Calculations on Hf on Al's site next to Zr on Al's site in alpha-Al2O3 in R-3c (charge -1, spin 1/2, about C1 symmetry, nucleus: O with 2 Al at 1.74 to 1.84 Å, 1 Hf at 2.07 Å and 1 Zr at 2.14 Å, 2.14 Å from the atom with the most spin) with hybrid DFT (HSE06) yield an a<sub>iso</sub>(¹⁷O) of 1.12 MHz, a ¹⁷O anisotropic HFCC A<sub>aniso</sub> (A∥ = A<sub>iso</sub> + 2A_aniso) of -3.70 MHz, a ¹⁷O quadrupole coupling constant of -2.11 MHz, an EFG asymmetry parameter η of 0.58, a site spin magnetisation (Voronoi-cell integration) of 0.049 electrons and a PAW-sphere p spin population of the atom of 0.013 electrons. With DD-PBE0 on HSE06 geometries, we obtain for Y on La's site next to interstitial O in hexagonal La2O3 in P-3m1 (charge -1, spin 1/2, about Cs symmetry, nucleus: O with 4 La at 2.28 to 2.44 Å and 1 O at 2.51 Å, 2.51 Å from the atom with the most spin) (remark: this charge is never the stable one) an a<sub>iso</sub>(¹⁷O) of -6.04 MHz, a ¹⁷O anisotropic HFCC A<sub>aniso</sub> (A∥ = A<sub>iso</sub> + 2A_aniso) of -4.37 MHz, a ¹⁷O quadrupole coupling constant of 1.08 MHz and a site spin magnetisation (Voronoi-cell integration) of 0.023 electrons. Calculations on the In<sub>Hf</sub>-F<sub>O</sub> associate in baddeleyite-type hafnium oxide (charge +1, spin 1/2, on the O site with 3 Hf at a mean 2.08 Å, about C1 symmetry, nucleus: O with 3 Hf at 2.04 to 2.19 Å, 2.77 Å from the atom with the most spin) with PBEsol on HSE06 geometries yield an a<sub>iso</sub>(¹⁷O) of -5.30 MHz, a ¹⁷O anisotropic HFCC A<sub>aniso</sub> (A∥ = A<sub>iso</sub> + 2A_aniso) of -11.2 MHz and a site spin magnetisation (Voronoi-cell integration) of 0.072 electrons. Calculations on Mg on Hf's site next to Y on Hf's site in HfZrO4 in Pc (polar orthorhombic phase, Hf and Zr in alternate (001) planes, charge 0, spin 1/2, about C1 symmetry, nucleus: O with 2 Zr at 2.09 to 2.10 Å, 1 O at 2.17 Å and 1 Hf at 2.63 Å, with the most spin) with r2SCAN on HSE06 geometries (remark: a lower, rearranged state exists; in a test radical the isotropic part was over 25% off the all-electron value) yield an a<sub>iso</sub>(¹⁷O) of -77.7 MHz and a ¹⁷O anisotropic HFCC A<sub>aniso</sub> (A∥ = A<sub>iso</sub> + 2A_aniso) of -90.8 MHz. With PBEsol on HSE06 geometries, we obtain for the Sc<sub>Mg</sub>-Sc<sub>Mg</sub> associate in MgO (magnesium oxide) in Fm-3m (charge +1, spin 1/2, about D2h symmetry, nucleus: O with 6 Mg at 2.06 to 2.11 Å, 4.73 Å from the atom with the most spin, mean of 4 alike) an a<sub>iso</sub>(¹⁷O) of -1.43 MHz, a ¹⁷O anisotropic HFCC A<sub>aniso</sub> (A∥ = A<sub>iso</sub> + 2A_aniso) of -0.10 MHz, a ¹⁷O quadrupole coupling constant of 0.09 MHz and a site spin magnetisation (Voronoi-cell integration) of 0.001 electrons. Calculations on Ag<sub>Ga</sub> in β-gallium oxide (charge +1, spin 1/2, on the Ga site with 6 O at a mean 2.00 Å, about C1 symmetry, nucleus: O with 2 Ga at 1.87 to 2.00 Å and 1 Ag at 2.00 Å, 3.23 Å from the atom with the most spin) with r2SCAN on HSE06 geometries (remark: in a test radical the isotropic part was over 25% off the all-electron value) yield an a<sub>iso</sub>(¹⁷O) of -18.7 MHz and a ¹⁷O anisotropic HFCC A<sub>aniso</sub> (A∥ = A<sub>iso</sub> + 2A_aniso) of -9.13 MHz. Calculations on the V<sub>O</sub>-Ti<sub>Zr</sub> associate in monoclinic zirconia in P2<sub>1</sub>/c (charge 0, spin 1, on the O site with 3 Zr at a mean 2.09 Å, about C1 symmetry, nucleus: O with 4 Zr at 2.13 to 2.36 Å, 4.38 Å from the atom with the most spin) with PBEsol on HSE06 geometries yield an a<sub>iso</sub>(¹⁷O) of -1.67 MHz, a ¹⁷O anisotropic HFCC A<sub>aniso</sub> (A∥ = A<sub>iso</sub> + 2A_aniso) of -1.41 MHz, a ¹⁷O quadrupole coupling constant of -0.80 MHz and a site spin magnetisation (Voronoi-cell integration) of 0.049 electrons. With r2SCAN on HSE06 geometries, we obtain for interstitial N in InGaZnO4 in P2/m (Ga and Zn ordered in rows, charge 0, spin 1/2, about Cs symmetry, nucleus: O with 1 N at 1.34 Å and 2 In at 2.15 Å, 1.34 Å from the atom with the most spin) (remark: in a test radical the isotropic part was over 25% off the all-electron value) an a<sub>iso</sub>(¹⁷O) of -31.9 MHz and a ¹⁷O anisotropic HFCC A<sub>aniso</sub> (A∥ = A<sub>iso</sub> + 2A_aniso) of -34.1 MHz. Calculations on Ca<sub>Sn</sub> in rutile tin dioxide (charge +1, spin 3/2, about Cs symmetry, nucleus: O with 3 Sn at 2.04 to 2.12 Å, 2.8 Å from the atom with the most spin, mean of 2 alike) with PBEsol on HSE06 geometries (remark: the ground state is unsure; not a gapped ground state in this method) yield an a<sub>iso</sub>(¹⁷O) of -1.18 MHz, a ¹⁷O anisotropic HFCC A<sub>aniso</sub> (A∥ = A<sub>iso</sub> + 2A_aniso) of 2.52 MHz, a ¹⁷O quadrupole coupling constant of 5.43 MHz and a site spin magnetisation (Voronoi-cell integration) of 0.091 electrons. With r2SCAN on HSE06 geometries, we obtain for the Ge<sub>Y</sub>-Ge<sub>Y</sub> associate in C-type yttrium oxide (charge -1, spin 1/2, on the Y site with 6 O at a mean 2.28 Å and the Y site with 6 O at a mean 2.28 Å, about C1 symmetry, nucleus: O with 3 Y at 2.15 to 2.24 Å, 2.86 Å from the atom with the most spin) (remark: this charge is never the stable one; in a test radical the isotropic part was over 25% off the all-electron value) an a<sub>iso</sub>(¹⁷O) of -61.1 MHz and a ¹⁷O anisotropic HFCC A<sub>aniso</sub> (A∥ = A<sub>iso</sub> + 2A_aniso) of -14.1 MHz. With DD-PBE0 on HSE06 geometries, we obtain for the N<sub>O</sub>-Ag<sub>Zn</sub> associate in zincite (zinc oxide) (charge +3, spin 1/2, about Cs symmetry, nucleus: O with 3 Zn at 1.93 to 2.02 Å and 1 Ag at 2.00 Å, 3.11 Å from the atom with the most spin, mean of 2 alike) an a<sub>iso</sub>(¹⁷O) of 2.06 MHz, a ¹⁷O anisotropic HFCC A<sub>aniso</sub> (A∥ = A<sub>iso</sub> + 2A_aniso) of 6.82 MHz, a ¹⁷O quadrupole coupling constant of -2.63 MHz and a site spin magnetisation (Voronoi-cell integration) of -0.041 electrons. Calculations on the Zr<sub>Si</sub>-S<sub>O</sub> associate in alpha-quartz silica in P3<sub>2</sub>21 (charge +3, spin 1/2, about C1 symmetry, nucleus: O with 1 Si at 1.66 Å and 1 Zr at 1.88 Å, 2.92 Å from the atom with the most spin) with hybrid DFT (HSE06) yield an a<sub>iso</sub>(¹⁷O) of -7.50 MHz, a ¹⁷O anisotropic HFCC A<sub>aniso</sub> (A∥ = A<sub>iso</sub> + 2A_aniso) of -2.49 MHz, a ¹⁷O quadrupole coupling constant of -2.81 MHz, an EFG asymmetry parameter η of 0.27, a site spin magnetisation (Voronoi-cell integration) of 0.021 electrons and a net s-electron spin within the atom's projector augmented-wave sphere of 0.001 electrons. With DD-PBE0 on HSE06 geometries, we obtain for the Sc<sub>Ti</sub>-Na<sub>Sr</sub> associate in tetragonal strontium titanate in I4/mcm (charge -1, spin 1/2, about C1 symmetry, nucleus: O with 2 Ti at 2.05 to 2.07 Å, 1 Na at 2.74 Å and 2 Sr at 2.74 to 2.81 Å, with the most spin) (remark: this charge is never the stable one; some of the distortion may be the host's own) an a<sub>iso</sub>(¹⁷O) of -34.6 MHz, a ¹⁷O anisotropic HFCC A<sub>aniso</sub> (A∥ = A<sub>iso</sub> + 2A_aniso) of -101 MHz, a ¹⁷O quadrupole coupling constant of -11.3 MHz and a site spin magnetisation (Voronoi-cell integration) of 0.662 electrons. Calculations on Tc<sub>Ge</sub> in rutile germanium dioxide (charge -1, spin 1, about D2h symmetry, nucleus: O with 3 Ge at 1.85 to 1.93 Å, 3.47 Å from the atom with the most spin, mean of 4 alike) with PBEsol on HSE06 geometries yield an a<sub>iso</sub>(¹⁷O) of -2.80 MHz, a ¹⁷O anisotropic HFCC A<sub>aniso</sub> (A∥ = A<sub>iso</sub> + 2A_aniso) of -0.28 MHz, a ¹⁷O quadrupole coupling constant of 7.75 MHz and a site spin magnetisation (Voronoi-cell integration) of 0.002 electrons. With hybrid DFT (HSE06), we obtain for the N<sub>O</sub>-F<sub>O</sub> associate in ZrSiO<sub>4</sub> (zirconium silicate) in I4<sub>1</sub>/amd (charge +1, spin 1/2, about Cs symmetry, nucleus: O with 1 Si at 1.62 Å and 2 Zr at 2.13 to 2.28 Å, 2.85 Å from the atom with the most spin, mean of 2 alike) an a<sub>iso</sub>(¹⁷O) of -2.05 MHz, a ¹⁷O anisotropic HFCC A<sub>aniso</sub> (A∥ = A<sub>iso</sub> + 2A_aniso) of -2.41 MHz, a ¹⁷O quadrupole coupling constant of -2.80 MHz, an EFG asymmetry parameter η of 0.84, a site spin magnetisation (Voronoi-cell integration) of 0.012 electrons and a PAW-sphere p spin population of the atom of 0.010 electrons. With DD-PBE0 on HSE06 geometries, we obtain for the V<sub>O</sub>-La<sub>Hf</sub> associate in zircon-type hafnium silicate (charge -2, spin 1/2, about Cs symmetry, nucleus: O with 1 Si at 1.72 Å and 2 Hf at 2.07 to 2.19 Å, 4.34 Å from the atom with the most spin, mean of 2 alike) an a<sub>iso</sub>(¹⁷O) of -23.5 MHz, a ¹⁷O anisotropic HFCC A<sub>aniso</sub> (A∥ = A<sub>iso</sub> + 2A_aniso) of -2.47 MHz, a ¹⁷O quadrupole coupling constant of 2.51 MHz and a site spin magnetisation (Voronoi-cell integration) of 0.019 electrons. Calculations on the Ga<sub>In</sub>-C<sub>O</sub> associate in bixbyite indium oxide in Ia-3 (charge +3, spin 1/2, on the In site with 6 O at a mean 2.19 Å, about C1 symmetry, nucleus: O with 4 In at 2.13 to 2.34 Å, 2.13 Å from the atom with the most spin) with hybrid DFT (HSE06) (remark: probably depends on the cell's size) yield an a<sub>iso</sub>(¹⁷O) of -77.2 MHz, a ¹⁷O anisotropic HFCC A<sub>aniso</sub> (A∥ = A<sub>iso</sub> + 2A_aniso) of -3.63 MHz, a ¹⁷O quadrupole coupling constant of 3.17 MHz, an EFG asymmetry parameter η of 0.21, a site spin magnetisation (Voronoi-cell integration) of 0.038 electrons and a net s-electron spin within the atom's projector augmented-wave sphere of 0.008 electrons.